A neutral N vacancy defect (site 5 of 6) in Ga3AlB4N8 (space group Cm, no. 8) (32-atom cell, from the pure elements) was studied in HSE06 (remark: doubtful: it includes the strain energy of another functional's geometry), where its formation energy equals 2.3 eV.
Within HSE06, a neutral P vacancy defect in RbCd4P2As (space group R-3m, no. 166) (32-atom cell, from the pure elements) (remark: doubtful: it includes the strain energy of another functional's geometry) is found to have a formation energy of 1.8 eV.